{"formula": "Si2CN4 (silicon carbodiimide nitride)", "sg": "Aea2, #41", "case": "interstitial Ni atom (Ni(i))", "xc": "DD-RSH-CAM", "remark": "this charge state isn't settled", "r_min(Ni–N), charge state q = +4 [Å]": 2.09, "r_min(Ni–N), charge state q = +2 [Å]": 2.10, "r_min(Ni–N), charge state q = +1 [Å]": 2.15, "r_min(Ni–C), charge state q = -1 [Å]": 1.83, "r_min(Ni–N), charge state q = -3 [Å]": 1.92}